Computed values

## lone Co adatom on the Ag-alloyed Ru(0001) surface, with Ag in 25% of top-layer sites
transition-state theory on RPBE with PBEsol's prefactor results
remark: not checked against measurements; the added element's arrangement is assumed
hop frequency per pathway in the easiest direction at 25 °C: 2.8e-05 s⁻¹
hop frequency per pathway in the easiest direction at 100 °C: 0.080 s⁻¹
hop frequency per pathway in the easiest direction at 250 °C: 710 s⁻¹
hop frequency per pathway in the easiest direction at 400 °C: 110000 s⁻¹

## isolated Sn adatom on O-terminated TiN(111) (a full O monolayer in place of the next N layer)
transition-state theory on r2SCAN+rVV10 results
remark: this method missed its lab check on barriers; an idealized termination
hop frequency per pathway in the easiest direction at 25 °C: 5.7e+06 s⁻¹
hop frequency per pathway in the easiest direction at 100 °C: 7.8e+07 s⁻¹
hop frequency per pathway in the easiest direction at 250 °C: 1.6e+09 s⁻¹
hop frequency per pathway in the easiest direction at 400 °C: 8.1e+09 s⁻¹

## a single Pb adatom on Si(100)-(2×1), with one Cl on each dimer atom
transition-state theory on rev-vdW-DF2 with r2SCAN+rVV10's prefactor results
remark: the same calculation in r2SCAN+rVV10 missed its lab check on barriers; the adatom is metastable, as it's lower once it enters or rearranges the surface
hop frequency per pathway in the easiest direction at 25 °C: 0.0038 s⁻¹
hop frequency per pathway in the easiest direction at 100 °C: 3.0 s⁻¹
hop frequency per pathway in the easiest direction at 250 °C: 6000 s⁻¹
hop frequency per pathway in the easiest direction at 400 °C: 400000 s⁻¹

## single Ga atom adsorbed on W(110)
transition-state theory on PBEsol with r2SCAN+rVV10's prefactor results
remark: the same calculation in r2SCAN+rVV10 missed its lab check on barriers
hop frequency per pathway in the easiest direction at 25 °C: 24000 s⁻¹
hop frequency per pathway in the easiest direction at 100 °C: 1e+06 s⁻¹
hop frequency per pathway in the easiest direction at 250 °C: 7.4e+07 s⁻¹
hop frequency per pathway in the easiest direction at 400 °C: 7.9e+08 s⁻¹

## a single Co adatom on Ag(100)
transition-state theory on PBEsol with r2SCAN+rVV10's prefactor results
remark: the same calculation in r2SCAN+rVV10 missed its lab check on barriers
hop frequency per pathway in the easiest direction at 25 °C: 0.035 s⁻¹
hop frequency per pathway in the easiest direction at 100 °C: 23 s⁻¹
hop frequency per pathway in the easiest direction at 250 °C: 37000 s⁻¹
hop frequency per pathway in the easiest direction at 400 °C: 2.2e+06 s⁻¹

## single Cl atom adsorbed on Au(100)
transition-state theory on RPBE with r2SCAN+rVV10's prefactor results
remark: the same calculation in r2SCAN+rVV10 missed its lab check on barriers
hop frequency per pathway in the easiest direction at 25 °C: 8.1e+09 s⁻¹
hop frequency per pathway in the easiest direction at 100 °C: 2.6e+10 s⁻¹
hop frequency per pathway in the easiest direction at 250 °C: 1e+11 s⁻¹

## single P atom adsorbed on Mg(0001)
transition-state theory on r2SCAN+rVV10 results
remark: this method missed its lab check on barriers
hop frequency per pathway in the easiest direction at 25 °C: 1.3e+09 s⁻¹
hop frequency per pathway in the easiest direction at 100 °C: 7.1e+09 s⁻¹
hop frequency per pathway in the easiest direction at 250 °C: 4.8e+10 s⁻¹
hop frequency per pathway in the easiest direction at 400 °C: 1.4e+11 s⁻¹

## individual Ni adatom on Pt(111) at +3% (tensile) in-plane biaxial strain
transition-state theory on PBEsol results
remark: not checked against measurements
hop frequency per pathway in the easiest direction at 25 °C: 3.8e+07 s⁻¹
hop frequency per pathway in the easiest direction at 100 °C: 3.9e+08 s⁻¹
hop frequency per pathway in the easiest direction at 250 °C: 5.6e+09 s⁻¹
hop frequency per pathway in the easiest direction at 400 °C: 2.4e+10 s⁻¹

## a single Ag adatom on Cu(100) under 3% of biaxial compression
transition-state theory on r2SCAN+rVV10 results
remark: not checked against measurements
hop frequency per pathway in the easiest direction at 25 °C: 900000 s⁻¹
hop frequency per pathway in the easiest direction at 100 °C: 1.7e+07 s⁻¹
hop frequency per pathway in the easiest direction at 250 °C: 5e+08 s⁻¹
hop frequency per pathway in the easiest direction at 400 °C: 3.3e+09 s⁻¹

## a single Co adatom on monolayer WS2 under 3% of biaxial tension
transition-state theory on HSE06//r2SCAN+rVV10 with r2SCAN+rVV10's prefactor results
remark: the same calculation in r2SCAN+rVV10 missed its lab check on barriers
hop frequency per pathway in the easiest direction at 25 °C: 190 s⁻¹
hop frequency per pathway in the easiest direction at 100 °C: 23000 s⁻¹
hop frequency per pathway in the easiest direction at 250 °C: 5.4e+06 s⁻¹
hop frequency per pathway in the easiest direction at 400 °C: 1.1e+08 s⁻¹

## single In atom adsorbed on Al(110)
transition-state theory on r2SCAN+rVV10 results
remark: this method missed its lab check on barriers
hop frequency per pathway in the easiest direction at 25 °C: 140000 s⁻¹
hop frequency per pathway in the easiest direction at 100 °C: 3.8e+06 s⁻¹
hop frequency per pathway in the easiest direction at 250 °C: 1.6e+08 s⁻¹
hop frequency per pathway in the easiest direction at 400 °C: 1.3e+09 s⁻¹

## single Pt atom adsorbed on Ir(110)
transition-state theory on RPBE with PBEsol's prefactor results
remark: the same calculation in r2SCAN+rVV10 missed its lab check on barriers
hop frequency per pathway in the easiest direction at 25 °C: 0.18 s⁻¹
hop frequency per pathway in the easiest direction at 100 °C: 73 s⁻¹
hop frequency per pathway in the easiest direction at 250 °C: 66000 s⁻¹
hop frequency per pathway in the easiest direction at 400 °C: 2.9e+06 s⁻¹

## single vanadium adatom on the clean tantalum-terminated (0001) surface of θ-TaN
transition-state theory on r2SCAN+rVV10 with rev-vdW-DF2's prefactor results
remark: this method missed its lab check on barriers; the slab's magnetism may be an artefact; only a scale, as the barrier is under 3 kT
hop frequency per pathway in the easiest direction at 400 °C: 1.8e+11 s⁻¹

## a single Y adatom on Rh(111)
transition-state theory on PBEsol results
remark: the same calculation in r2SCAN+rVV10 missed its lab check on barriers
hop frequency per pathway in the easiest direction at 25 °C: 1.4e+09 s⁻¹
hop frequency per pathway in the easiest direction at 100 °C: 6e+09 s⁻¹
hop frequency per pathway in the easiest direction at 250 °C: 3.1e+10 s⁻¹
hop frequency per pathway in the easiest direction at 400 °C: 7.5e+10 s⁻¹